When the C(CH$_{2}$CH$_{3}$)CH$_{2}$CH$_{2}$CH$_{2}$CH ring adsorbed on Ru(0001) is calculated with detailed balance with unit sticking on r²SCAN+rVV10//rev-vdW-DF2 (remark: the same calculation in rev-vdW-DF2 missed its lab check on binding energies), the log10 of the desorption rate constant in s⁻¹ (200 °C) is -3.1, the log10 of the desorption rate constant in s⁻¹ (300 °C) is 0.6 and the log10 of the desorption rate constant in s⁻¹ (400 °C) is 3.2.
We ran detailed balance with unit sticking on RPBE//rev-vdW-DF2 on CH$_{3}$C(CH$_{3}$)NH(ads) on Mo(110) (remark: the same calculation in rev-vdW-DF2 missed its lab check on binding energies) and found that its log10 of the desorption rate constant in s⁻¹ (200 °C) is 9.7, its log10 of the desorption rate constant in s⁻¹ (300 °C) is 11.2 and its log10 of the desorption rate constant in s⁻¹ (400 °C) is 12.2.
We ran detailed balance with unit sticking on rev-vdW-DF2 on CH$_{2}$C(OH)CHCO(ads) on Rh(111) (remark: this method missed its lab check on binding energies) and found that its log10 of the desorption rate constant in s⁻¹ (200 °C) is -12.6, its log10 of the desorption rate constant in s⁻¹ (300 °C) is -6.9 and its log10 of the desorption rate constant in s⁻¹ (400 °C) is -3.0.
We ran detailed balance with unit sticking on rev-vdW-DF2 on SiH3N(C(CH3)(NCH(CH3)2))(CH(CH3)2) adsorbed on Ni-terminated δ-Ni2Si(100) (axes b < a < c) (remark: this method missed its lab check on binding energies) and found that its log10 of the desorption rate constant in s⁻¹ (200 °C) is -9.3, its log10 of the desorption rate constant in s⁻¹ (300 °C) is -4.2 and its log10 of the desorption rate constant in s⁻¹ (400 °C) is -0.6.
When adsorbed Co(CH$_{2}$CHCH$_{2}$)(CO)$_{3}$ on Co/Si-terminated CoSi$_{2}$(110) is calculated with detailed balance with unit sticking on rev-vdW-DF2 (remark: this method missed its lab check on binding energies), the log10 of the desorption rate constant in s⁻¹ (200 °C) is 12.1, the log10 of the desorption rate constant in s⁻¹ (300 °C) is 12.9 and the log10 of the desorption rate constant in s⁻¹ (400 °C) is 13.4.
When CH$_{3}$CHCCCH$_{2}$ on Ru/Si-terminated RuSi(110) (CsCl prototype) is calculated with detailed balance with unit sticking on RPBE//rev-vdW-DF2 (remark: the same calculation in rev-vdW-DF2 missed its lab check on binding energies), the log10 of the desorption rate constant in s⁻¹ (200 °C) is 10.0, the log10 of the desorption rate constant in s⁻¹ (300 °C) is 11.7 and the log10 of the desorption rate constant in s⁻¹ (400 °C) is 12.8.
We ran detailed balance with unit sticking on optB88-vdW//rev-vdW-DF2 on AlHCl$_{2}$(ads) on Cu(111) (remark: the same calculation in rev-vdW-DF2 missed its lab check on binding energies) and found that its log10 of the desorption rate constant in s⁻¹ (200 °C) is 2.0, its log10 of the desorption rate constant in s⁻¹ (300 °C) is 4.4 and its log10 of the desorption rate constant in s⁻¹ (400 °C) is 6.1.
We ran detailed balance with unit sticking on RPBE//rev-vdW-DF2 on surface-bound NO on silicon-terminated tetragonal MoSi$_{2}$(112) (remark: the same calculation in rev-vdW-DF2 missed its lab check on binding energies; the surface itself rearranges) and found that its log10 of the desorption rate constant in s⁻¹ (200 °C) is -0.7, its log10 of the desorption rate constant in s⁻¹ (300 °C) is 2.4 and its log10 of the desorption rate constant in s⁻¹ (400 °C) is 4.6.
We ran detailed balance with unit sticking on optB88-vdW//rev-vdW-DF2 on adsorbed O$_{2}$ on Co/Si-terminated CoSi(100) (remark: the same calculation in rev-vdW-DF2 missed its lab check on binding energies; some starts fell apart, so it may be short-lived) and found that its log10 of the desorption rate constant in s⁻¹ (200 °C) is -8.4, its log10 of the desorption rate constant in s⁻¹ (300 °C) is -4.1 and its log10 of the desorption rate constant in s⁻¹ (400 °C) is -1.0.
We ran detailed balance with unit sticking on r²SCAN+rVV10//rev-vdW-DF2 on HI* on NiSi(010) (Ni/Si termination, cell with b < a < c) (remark: the same calculation in rev-vdW-DF2 missed its lab check on binding energies) and found that its log10 of the desorption rate constant in s⁻¹ (200 °C) is 10.1, its log10 of the desorption rate constant in s⁻¹ (300 °C) is 10.9 and its log10 of the desorption rate constant in s⁻¹ (400 °C) is 11.4.
When Al(N(CH3)2)2I adsorbed on Al-terminated θ-CuAl2(001) is calculated with detailed balance with unit sticking on r²SCAN+rVV10//rev-vdW-DF2 (remark: the same calculation in rev-vdW-DF2 missed its lab check on binding energies), the log10 of the desorption rate constant in s⁻¹ (200 °C) is -11.8, the log10 of the desorption rate constant in s⁻¹ (300 °C) is -6.2 and the log10 of the desorption rate constant in s⁻¹ (400 °C) is -2.3.
We ran detailed balance with unit sticking on RPBE//rev-vdW-DF2 on HCHO adsorbed on Al-terminated RuAl(100) (remark: the same calculation in rev-vdW-DF2 missed its lab check on binding energies) and found that its log10 of the desorption rate constant in s⁻¹ (200 °C) is 2.4, its log10 of the desorption rate constant in s⁻¹ (300 °C) is 4.9 and its log10 of the desorption rate constant in s⁻¹ (400 °C) is 6.6.
We ran detailed balance with unit sticking on optB88-vdW//rev-vdW-DF2 on Al(EtCp)(CH3)2 adsorbed on Al/Ir-terminated IrAl(110) (remark: the same calculation in rev-vdW-DF2 missed its lab check on binding energies) and found that its log10 of the desorption rate constant in s⁻¹ (200 °C) is -8.4, its log10 of the desorption rate constant in s⁻¹ (300 °C) is -3.2 and its log10 of the desorption rate constant in s⁻¹ (400 °C) is 0.4.
We ran detailed balance with unit sticking on optB88-vdW//rev-vdW-DF2 on the Al(N,N'-dimethylacetamidinate)(CH$_{3}$)$_{2}$ fragment on Al/Ni-terminated NiAl(110) (Me-amd: N,N'-dimethylacetamidinate) (remark: the same calculation in rev-vdW-DF2 missed its lab check on binding energies) and found that its log10 of the desorption rate constant in s⁻¹ (200 °C) is 6.2, its log10 of the desorption rate constant in s⁻¹ (300 °C) is 8.8 and its log10 of the desorption rate constant in s⁻¹ (400 °C) is 10.6.
We ran detailed balance with unit sticking on optB88-vdW//rev-vdW-DF2 on adsorbed SiCl$_{2}$F$_{2}$ on Si-terminated Mo$_{5}$Si$_{3}$(110) (remark: the same calculation in rev-vdW-DF2 missed its lab check on binding energies) and found that its log10 of the desorption rate constant in s⁻¹ (200 °C) is 12.0, its log10 of the desorption rate constant in s⁻¹ (300 °C) is 12.6 and its log10 of the desorption rate constant in s⁻¹ (400 °C) is 13.0.
When Mo(CO)6 adspecies on the Si termination of Mo3Si(110) is calculated with detailed balance with unit sticking on optB88-vdW//rev-vdW-DF2 (remark: the same calculation in rev-vdW-DF2 missed its lab check on binding energies), the log10 of the desorption rate constant in s⁻¹ (200 °C) is 11.5, the log10 of the desorption rate constant in s⁻¹ (300 °C) is 12.3 and the log10 of the desorption rate constant in s⁻¹ (400 °C) is 12.8.